Task: estimate the G0W0@ωB97X-D3(BJ)//ωB97X-D3(BJ) result for gaseous InF(NH2)2 (name: diamidofluoroindium) (remark: not checked against measurements).
Answer: binding energy of occupied level 2 (counted from the highest, with levels of like energy grouped) 10.3 eV, binding energy of occupied level 3 (counted from the highest, with levels of like energy grouped) 12.5 eV, binding energy of occupied level 4 (counted from the highest, with levels of like energy grouped) 13.0 eV, binding energy of occupied level 5 (counted from the highest, with levels of like energy grouped) 13.4 eV, binding energy of occupied level 6 (counted from the highest, with levels of like energy grouped) 15.3 eV and binding energy of occupied level 7 (counted from the highest, with levels of like energy grouped) 16.5 eV

Task: estimate the G0W0@ωB97X-D3(BJ)//ωB97X-D3(BJ) result for gaseous GaEt (name: ethylgallium) (remark: not checked against measurements).
Answer: binding energy of occupied level 2 (counted from the highest, with levels of like energy grouped) 12.1 eV, binding energy of occupied level 3 (counted from the highest, with levels of like energy grouped) 12.4 eV, binding energy of occupied level 4 (counted from the highest, with levels of like energy grouped) 12.7 eV, binding energy of occupied level 5 (counted from the highest, with levels of like energy grouped) 14.7 eV, binding energy of occupied level 6 (counted from the highest, with levels of like energy grouped) 15.1 eV and binding energy of occupied level 7 (counted from the highest, with levels of like energy grouped) 19.9 eV

Task: estimate the G0W0@ωB97X-D3(BJ)//ωB97X-D3(BJ) result for gaseous InMe2(NC4H8) (name: dimethyl(pyrrolidino)indium) (remark: not checked against measurements).
Answer: binding energy of occupied level 2 (counted from the highest, with levels of like energy grouped) 9.5 eV, binding energy of occupied level 3 (counted from the highest, with levels of like energy grouped) 10.0 eV, binding energy of occupied level 4 (counted from the highest, with levels of like energy grouped) 11.4 eV, binding energy of occupied level 5 (counted from the highest, with levels of like energy grouped) 11.8 eV, binding energy of occupied level 6 (counted from the highest, with levels of like energy grouped) 12.6 eV and binding energy of occupied level 7 (counted from the highest, with levels of like energy grouped) 12.7 eV

Task: estimate the G0W0@ωB97X-D3(BJ)//ωB97X-D3(BJ) result for gaseous TeBr2 (name: tellurium dibromide) (remark: not checked against measurements).
Answer: binding energy of occupied level 2 (counted from the highest, with levels of like energy grouped) 10.8 eV, binding energy of occupied level 3 (counted from the highest, with levels of like energy grouped) 11.1 eV, binding energy of occupied level 4 (counted from the highest, with levels of like energy grouped) 12.0 eV, binding energy of occupied level 5 (counted from the highest, with levels of like energy grouped) 12.7 eV, binding energy of occupied level 6 (counted from the highest, with levels of like energy grouped) 13.4 eV and binding energy of occupied level 7 (counted from the highest, with levels of like energy grouped) 19.6 eV